According to rev-vdW-DF2, one Ru atom on a substrate-free 1H-NbS2 single layer with an isolated S vacancy in the upper atomic plane of S (at the top of the penetration barrier) has a deformation energy of the sheet of 3.24 eV. At the r2SCAN+rVV10 level, single Ta atom on freestanding 1H-MoTe2 monolayer with an Te divacancy formed by removing the top and bottom Te atoms of one column (at the top of the penetration barrier) shows a deformation energy of the sheet of 3.07 eV.